Calculated properties

At the MACE-MPA-0 (machine-learned potential) level, tetragonal HfO6Ta2 (space group I4/mmm) shows a bulk modulus B of 295 GPa.
At the SevenNet-0+D3(BJ) (machine-learned potential) level, hexagonal AlGaIn2Se6 (space group P-6m2) shows a bulk modulus B of 62 GPa.